pair of neutral Si and Re atoms in vacuum, lowest state found, a positive value means Re is the positive end of the dipole
functional: scalar-relativistic r2SCAN
dipole at 0.25 Å internuclear separation: 1.03 D
dipole at 0.3 Å internuclear separation: -0.20 D
dipole at 0.35 Å internuclear separation: -1.18 D
dipole at 0.4 Å internuclear separation: -0.98 D
dipole at 0.45 Å internuclear separation: -0.51 D
dipole at 0.5 Å internuclear separation: 1.58 D

aqueous [Ni(CN)(H2O)5]⁺, octahedral, triplet, ligand bound by 1 C; ligand, in any protonation state: cyanide
functional: B3LYP-D4/C-PCM with no outer waters
maximum harmonic vibrational wavenumber: 3830 1/cm

vapor-phase conversion of GeH4 and Al(CH3)3 into GeH3CH3 and AlH(CH3)2 by exchange of ligands
functional: ωB97X-D3(BJ)
newly formed Ge–C bond distance in product 1: 1.95 angstrom
Mayer bond index for the Ge-C bond formed in the first product: 1.06
Hirshfeld charge of Ge in the first product: 0.28 e
d(Al–H) of the new bond in the second product: 1.59 angstrom
BO_Mayer(Al–H) of the new bond in product 2: 0.94
Hirshfeld charge at the Al center of the second product: 0.55 e

SrTiO3 crystallized in a perovskite lattice, (001) film clamped to the lattice of SrMoO3, space group Ima2, pseudocubic axes a ≤ b
functional: DFT-LDA
remark: not checked against measurements; omits the quantum motion that keeps real SrTiO3 non-polar
average polar shift of Ti in the a direction: 0.092 angstrom
average polar displacement of Ti along b: 0.092 angstrom
site-averaged Ti polar displacement δc: 0.000 angstrom

Al3Sc (Pm-3m), freestanding nanowire (growth direction [100], diameter 0.8 nm), Al9Sc3 per period, 12 atoms in total
functional: DFT (r2SCAN)
remark: this method missed its lab check on elements' work functions
work function: 3.80 eV

reaction CH2CO* + O* → CHCO* + OH* on the Mo(110) surface
functional: optB88-vdW//rev-vdW-DF2
remark: not checked against measurements
ΔE of reaction with adsorbates at infinite separation: 0.65 eV

gas-phase reaction AlCpI2 → AlI2 + Cp
functional: a collision-limit estimate on r2SCAN-D4//PBE0-D3(BJ) with Lindemann falloff
remark: not checked against measurements
log10 of the upper limit to the rate constant in s⁻¹ at 300 °C in 100 Pa of N2: -7.7

bare C54-TiSi2(001), reaction [C6H6N]* + MoO2Cl2 → Cl* + [C6H6N]MoO2Cl* at a full inhibitor layer of aniline (bound by aniline → C6H6N* + H*; 4.5 per nm²), 1.57 nm² cell, gas at 10 Pa
functional: transition-state theory on rev-vdW-DF2//r2SCAN+rVV10
remark: not checked against measurements; from a constrained structure, not a true saddle; the slab has a lower form; the top may be a constrained point on the way into the layer; with estimated vibrations
log10 of net reaction events per site per second at 250 °C, disregarding competing reactions: -10.0
log10 of net reaction events per site per second at 400 °C, disregarding competing reactions: -7.9
log10 of net reaction events per site per second at 550 °C, disregarding competing reactions: -6.6

reaction CH2C(CH2)O* + O* → CH2C(CH)O* + OH* on the Cu(111) surface
functional: rev-vdW-DF2
C-H separation at the saddle point for the dissociating bond: 1.53 angstrom
forming H-O bond distance at the TS: 1.19 angstrom
ν‡ (magnitude of the imaginary frequency, fixed slab): 1348 1/cm
q_ads(TS), net Bader charge: -1.64 e
ZPE correction to Ea,fwd: -0.17 eV

bare HfO2(-111) in the monoclinic phase, reaction SiMe2(NMe2)2 → SiMe2(NMe2)* + NMe2* (dissociative adsorption), slab model with a 1.31 nm² lateral cell
functional: HSE06-D3(BJ)//r2SCAN+rVV10
remark: not checked against measurements
E_ads before reaction (negative = bound): -2.05 eV
E_rxn (product vs. separated reactants): -2.10 eV
reaction energy ΔE, separated reactants → product, at the most favorable site found: -2.75 eV

amorphous In-Ga-Zn oxide (In:Ga:Zn = 1:2:1), In atom (with a share of the trapped electrons; neighbours O at 2.10, 2.16, 2.28 and 2.45 Å; nearest metal Ga at 2.55 Å; 4.36 Å from the defect) at an O vacancy holding one H (charge -1; as H on metal; the missing O was bonded to 1 In, 1 Ga and 1 Zn; nearest metals In at 2.0 Å, Zn at 2.1 Å, Ga at 2.6 Å, Ga at 3.2 Å and Zn at 3.5 Å)
functional: HSE06 ΔSCF on r2SCAN geometries
remark: not checked against measurements; a learned potential made the glass; metals trap two of the electrons, and in HSE06 such forms are almost never as stable as charge +1; includes a lasting rearrangement of the glass; without the cell's charged background, about 0.2 eV higher per unit of positive charge
core-electron binding energy shift ΔCEBE of In 3d from the In mean in the defect-free film: -0.44 eV

OH-terminated amorphous Al2O3 (7.2 OH nm⁻²), H2O adsorbed on a full inhibitor layer of butylphosphonic acid (bound by BuPO3H2 + OH* → PC4H10O3* + H2O; 5.4 per nm²), 1.11 nm² of surface per supercell
functional: r2SCAN+rVV10
remark: one patch of a glass that a learned potential made; the reference surface relaxed to a lower form; the slab has a lower form
Δμz of the cell on adsorption, with z along the outward normal and positive meaning positive end outward: -0.09 e Å
zero-point energy correction to the adsorption energy: 0.10 eV
ΔS_ads (harmonic, 250 °C, 1 bar): -139 J/(mol K)

two H sitting in one O vacancy of amorphous In-Ga oxide having In:Ga = 1:1, Fermi energy set to the CBM, with respect to ½O2 and ½H2
functional: DFT (r2SCAN)
remark: a learned potential made the glass; not checked against measurements
site-to-site standard deviation of the formation energy in charge state +2: 0.31 eV
site-to-site standard deviation of the formation energy in charge state 0: 0.21 eV

reaction CH3* → CH2* + H* on Al-terminated RuAl(100) precovered with 5.6 CH3 per nm², slab area 1.07 × 10⁻¹⁴ cm² per cell
functional: rev-vdW-DF2
remark: this method missed its lab check on clean surfaces' barriers; the layer rearranges into a higher form than its reference, and a lower one may exist
activation energy from the adsorbed reactant: 1.67 eV

α-quartz SiO2, Mg replacing Si complexed with a F interstitial, charge -2, spin 1/2, about C1 symmetry, nucleus: F with 1 Si at 1.77 Å and 1 Mg at 2.09 Å, part of the defect, 2.09 Å from the atom with the most spin
functional: hybrid DFT (HSE06)
spin density integrated over the atom's Voronoi cell: 0.105 electrons
s-orbital spin population in the atom's PAW sphere: 0.002 electrons
p-projected spin magnetization within the atom's PAW sphere: 0.101 electrons

tetragonal (P42/nmc) HfO2 with Zr on 75% of the cation sites, with the dopants filling adjacent cation planes in turn, normal to the polar phase's c axis, stress-free, Zr24Hf8O64 cell
functional: DFT (PBEsol)
remark: the same calculation in r2SCAN+rVV10 missed its lab check
E − E_Pca2_1: 38.5 meV per formula unit